Computed values

Hartree-Fock gives La4SeS3Po2 in Cm (remark: doubtful: it includes the strain energy of another functional's geometry) an energy of mixing from La2S2Po and La2Se2Po in the P-3m1 structure of 6.550 meV/atom.
Hartree-Fock gives La<sub>2</sub>SeSPo in #8 (remark: doubtful: it includes the strain energy of another functional's geometry) an energy of mixing from La2S2Po and La2Se2Po in the P-3m1 structure of 13.70 meV/atom.